Calculations on Cs2CaZnAs2 (P-4m2) with PET-OMat-S (machine-learned potential) yield a largest normal-mode wavenumber at the simulation cell's Brillouin-zone center of 233.8 cm^-1.
Calculations on Ga2Al3N5 (I4/mmm) with PET-MAD-S 1.6 (machine-learned potential) yield an atomic volume of 9 A^3/atom.
With DFT (r2SCAN), we obtain for Sr2IrRhN2 (Pmmm) a calculated energy band gap of 0.0 eV.
With DFT (PBEsol), we obtain for NiTe (Cmcm) a density of states N(E) averaged over approximately EF ± 0.2 eV of 0.546 states/eV per atom, a Fermi-surface average of vF of 4.807 10⁵ m/s, an unscreened plasma energy averaged over polarisation directions of 4.739 eV and a direction-averaged ρλ of 12.94 10⁻¹⁶ Ω m².